[r2SCAN+rVV10] RuVTe3 (space group P21/m): ρ_calc = 7.03 g cm⁻³, energy above the convex hull of competing phases = 256 meV per atom, cohesive energy of the solid = 4.07 eV per atom, DOS at EF = 0.40 per eV per atom
[r2SCAN] ordered CaSe0.25S0.75 (space group Pm-3m): ρ_calc = 2.92 g cm⁻³, energy above the convex hull of competing phases = 13 meV per atom, cohesive energy of the solid = 4.88 eV per atom
[r2SCAN] MgO4Ru (space group Cmcm): ρ_calc = 4.05 g cm⁻³, energy above the convex hull of competing phases = 119 meV per atom, cohesive energy of the solid = 4.75 eV per atom
[r2SCAN] Hf2InC MAX phase (space group P63/mmc): ρ_calc = 11.42 g cm⁻³, cohesive energy of the solid = 6.50 eV per atom, DOS at EF = 0.232 per eV per atom [lab value: density = 11.57 g/cm³ (theoretical density from lattice parameters)]
[r2SCAN+rVV10] boron carbide (B4C) (space group Cm): ρ_calc = 2.55 g cm⁻³, energy above the convex hull of competing phases = -45 meV per atom, cohesive energy of the solid = 6.71 eV per atom [lab value: B4C (R-3m): density = 2.51 g/cm³ (over 99% pure), cohesive energy = 3020 kJ/mol]
[r2SCAN] ScPdBi (space group P63/mmc): ρ_calc = 9.56 g cm⁻³, cohesive energy of the solid = 4.11 eV per atom, DOS at EF = 0.465 per eV per atom
[r2SCAN] H6NbZr2 (space group Immm): ρ_calc = 5.96 g cm⁻³, energy above the convex hull of competing phases = 14 meV per atom, cohesive energy of the solid = 4.03 eV per atom, DOS at EF = 0.36 per eV per atom
[r2SCAN+rVV10] ordered Hg0.2Cd0.8Te (space group R3m): ρ_calc = 6.18 g cm⁻³, energy above the convex hull of competing phases = 2 meV per atom, cohesive energy of the solid = 2.30 eV per atom
[r2SCAN] Ga2MgN4Sn (space group I-42m): ρ_calc = 5.59 g cm⁻³, energy above the convex hull of competing phases = 44 meV per atom, cohesive energy of the solid = 4.26 eV per atom
[r2SCAN+U+rVV10] γ-FeO(OH) (space group Cmc21): ρ_calc = 4.01 g cm⁻³, energy above the convex hull of competing phases = 31 meV per atom [lab value: density = 3.961 g/cm³ (lepidocrocite, X-ray)]
[r2SCAN] AlHf2Nb (space group Fm-3m): ρ_calc = 10.23 g cm⁻³, energy above the convex hull of competing phases = 107 meV per atom, cohesive energy of the solid = 5.85 eV per atom, DOS at EF = 0.84 per eV per atom
[r2SCAN] Ru4ZnSi3 (space group P4/mmm): ρ_calc = 9.20 g cm⁻³, energy above the convex hull of competing phases = 7 meV per atom, cohesive energy of the solid = 5.63 eV per atom, DOS at EF = 0.44 per eV per atom
[r2SCAN] MnIr3 (space group P63/mmc): ρ_calc = 18.88 g cm⁻³, energy above the convex hull of competing phases = 54 meV per atom, cohesive energy of the solid = 6.35 eV per atom, DOS at EF = 0.95 per eV per atom
[r2SCAN] Ge2O6Sn (space group P4_2/mnm): ρ_calc = 6.51 g cm⁻³, cohesive energy of the solid = 4.92 eV per atom
[r2SCAN] Rb2KScF6 (space group I4/m): ρ_calc = 3.38 g cm⁻³, energy above the convex hull of competing phases = -14 meV per atom, cohesive energy of the solid = 4.73 eV per atom
[r2SCAN] AuIn2Pd2 (space group Cmc2_1): ρ_calc = 11.74 g cm⁻³, energy above the convex hull of competing phases = 30 meV per atom, cohesive energy of the solid = 3.72 eV per atom, DOS at EF = 0.32 per eV per atom
[r2SCAN] HfVSi (space group P4/nmm): ρ_calc = 9.00 g cm⁻³, energy above the convex hull of competing phases = -85 meV per atom, cohesive energy of the solid = 6.02 eV per atom, DOS at EF = 0.39 per eV per atom
[r2SCAN] MgNa2Se4Sn (space group I-4): ρ_calc = 3.56 g cm⁻³, cohesive energy of the solid = 3.22 eV per atom
[r2SCAN] strontium peroxide (SrO2) (space group Immm): ρ_calc = 4.36 g cm⁻³, energy above the convex hull of competing phases = 23 meV per atom, cohesive energy of the solid = 4.57 eV per atom [lab value: SrO2 (tetragonal, I4/mmm): density = 4.78 g/cm³ (298 K)]
[r2SCAN] Th2C2Sb (space group C2/c): ρ_calc = 9.09 g cm⁻³, energy above the convex hull of competing phases = -54 meV per atom, cohesive energy of the solid = 6.66 eV per atom, DOS at EF = 0.19 per eV per atom
[r2SCAN] potassium triselenide (K2Se3) (space group Cmc2_1): ρ_calc = 3.38 g cm⁻³, energy above the convex hull of competing phases = -30 meV per atom, cohesive energy of the solid = 2.81 eV per atom [lab value: density = 3.31 g/cm³ (directly measured, not X-ray density)]
[r2SCAN] CCo3Ta3 (space group Fd-3m): ρ_calc = 13.41 g cm⁻³, energy above the convex hull of competing phases = 57 meV per atom, cohesive energy of the solid = 6.82 eV per atom, DOS at EF = 0.95 per eV per atom
[r2SCAN] TaMnCo4 (space group F-43m): ρ_calc = 10.62 g cm⁻³, energy above the convex hull of competing phases = 36 meV per atom, cohesive energy of the solid = 5.17 eV per atom, DOS at EF = 0.85 per eV per atom
[r2SCAN] O8Sr2Ti3 (space group C2/m): ρ_calc = 4.29 g cm⁻³, energy above the convex hull of competing phases = 46 meV per atom, cohesive energy of the solid = 6.48 eV per atom